Simulation summary

Crystal, Symmetry, System, Theory, Remark, Result
Hf3NbCN3, "Amm2, #38", -, r2SCAN, -, DOS within ~0.2 eV of EF 0.304 states/eV per atom
Y2TiIn2, "Immm, #71", at the lattice parameters of Y2ScIn2, AM05, "doubtful: a missing or small moment may come from starting with too little spin, or none", DOS within ~0.2 eV of EF 1.511 states/eV per atom; max. atomic spin moment ms 0.000 μB
TiRuV2N4, P3m1, -, BEEF-vdW, -, DOS within ~0.2 eV of EF 0.546 states/eV per atom
ZrNbN2, "P4/mmm, #123", +2.25% [110]/[001] shear strain, HSE06, -, DOS within ~0.2 eV of EF 0.368 states/eV per atom; mean magnitude of the group velocity on the Fermi surface 9.610 10⁵ m/s; strain energy 2.339 meV atom⁻¹; stress in shear 2.964 GPa
Sr2Ir2GaSi, P4mm, on the lattice of Sr2Ir2GaGe, PBEsol, -, "DOS within ~0.2 eV of EF 0.479 states/eV per atom; direction-averaged Drude plasma frequency 3.256 eV; in-plane Drude plasma frequency 3.137 eV; free-carrier plasma energy in the c direction 3.481 eV; product of resistivity and electron mean free path, averaged over directions 21.06 10⁻¹⁶ Ω m²; resistivity–mean free path product in the basal plane 22.13 10⁻¹⁶ Ω m²"
Zr2Ir3Ga2, "R-3m, #166", -, vdW-DF-C09, -, DOS within ~0.2 eV of EF 0.306 states/eV per atom
HfNbO4, "I-4m2, #119", at 12 GPa, vdW-DF3-opt2, -, DOS within ~0.2 eV of EF 0.602 states/eV per atom
MgCdZn2, "Cmmm, #65", -, HSE06, -, DOS within ~0.2 eV of EF 0.356 states/eV per atom
TaW4Nb, "Cmm2, #35", -, PBEsol+SOC, -, DOS within ~0.2 eV of EF 0.494 states/eV per atom
NiAgBi4, "P4/mmm, #123", -, r2SCAN, -, DOS within ~0.2 eV of EF 0.390 states/eV per atom
Mn6InGaC2, Fm-3m, +2% uniaxial strain along [001], r2SCAN, -, DOS within ~0.2 eV of EF 0.436 states/eV per atom; spin polarization near the Fermi level -43.10 %; max. atomic spin moment ms 3.288 μB; strain energy 3.657 meV atom⁻¹; uniaxial stress (tension positive) 4.495 GPa
Y2PdAg, "P4/mmm, #123", (110) plane strained biaxially by +1%, optB88-vdW, -, DOS within ~0.2 eV of EF 0.795 states/eV per atom; strain energy 1.567 meV atom⁻¹; direction-averaged in-plane stress σip (positive for tension) 1.112 GPa